DFT results

When PdV2BaO8 (space group P-3) ((11-20) in-plane biaxial strain of -2%) is calculated with r2SCAN meta-GGA, the total (electronic + ionic) dielectric constant is 11. When Rb2SiF2Cl4 (space group C2/m) is calculated with DFT (PBEsol), the total (electronic + ionic) dielectric constant is 6. When Fr6Te2SeS (space group P3) is calculated with DFT (PBEsol), the total (electronic + ionic) dielectric constant is 9. We ran r2SCAN meta-GGA on TlBi2O4F (space group C2/m) and found that its total (electronic + ionic) dielectric constant is 40. When ZrLiRbF6 (space group P312) (in the unit cell of RbLiTiF6) is calculated with DFT (PBEsol), the total (electronic + ionic) dielectric constant is 6. When AgYSe2 (space group C2/m) ((010) in-plane biaxial strain of +1%) is calculated with r2SCAN meta-GGA, the total (electronic + ionic) dielectric constant is 14. When wurtz-stannite Cu2MgSiSe4 (sheared by +2.25% between the [010] and [100] axes) is calculated with r2SCAN meta-GGA, the total (electronic + ionic) dielectric constant is 9. When Li2RbCsTe2 (space group P4mm) is calculated with DFT (PBEsol), the total (electronic + ionic) dielectric constant is 9. When rhombohedral NbKO3 is calculated with r2SCAN meta-GGA, the total (electronic + ionic) dielectric constant is 34. In the lab, NbKO3 (Amm2) shows a static permittivity of 700 (293 K, approximate value). We ran DFT (PBEsol) on AsInO3 (space group Pna21) and found that its total (electronic + ionic) dielectric constant is 14. We ran DFT (PBEsol) on Na2ZrSe3 (space group C2/m) and found that its total (electronic + ionic) dielectric constant is 22. We ran DFT (PBEsol) on Na3H2F (space group P-3m1) and found that its total (electronic + ionic) dielectric constant is 8. When HfCdN2 (space group R-3m) (+1.6% (0001) biaxial strain, out-of-plane dimension fixed) is calculated with r2SCAN meta-GGA (remark: doubtful: two programs disagree under PBEsol), the total (electronic + ionic) dielectric constant is 98. We ran r2SCAN+D3(BJ)-ATM on pyrite-type PtN2 ((001) in-plane biaxial strain of +2.4%) and found that its total (electronic + ionic) dielectric constant is 23. When AlGaInBAsN3 (space group P1) is calculated with r2SCAN meta-GGA (remark: doubtful), the total (electronic + ionic) dielectric constant is 16. We ran DFT (PBEsol) on Al2CaB2O7 (space group R32) and found that its total (electronic + ionic) dielectric constant is 5. We ran DFT (PBEsol) on InNa3I6 (space group R-3) and found that its total (electronic + ionic) dielectric constant is 9. When NiSrSeO6 (space group P312) is calculated with r2SCAN meta-GGA, the total (electronic + ionic) dielectric constant is 10. We ran DFT (PBEsol) on B-V2O5 (space group C2/c) (+1.5% shear strain between [001] and [010]) and found that its total (electronic + ionic) dielectric constant is 81. In the lab, unstrained V2O5 (Pmmn) shows a static permittivity of 14. We ran DFT (PBEsol) on BiLuBa2O6 (space group Fm-3m) and found that its total (electronic + ionic) dielectric constant is 42. We ran DFT (PBEsol) on ZnSr2O2ClBr (space group I4mm) and found that its total (electronic + ionic) dielectric constant is 12. We ran r2SCAN+D3(BJ) on SnZn2SiN4 (space group I-4) ((001) in-plane biaxial strain of -2%) and found that its total (electronic + ionic) dielectric constant is 10. We ran r2SCAN meta-GGA on Na2YSbTe4 (space group P2/m) and found that its total (electronic + ionic) dielectric constant is 37. When ZnO (space group I4/m) is calculated with r2SCAN meta-GGA, the total (electronic + ionic) dielectric constant is 7. As measured, ZnO (P63mc) has a static permittivity of 8.33.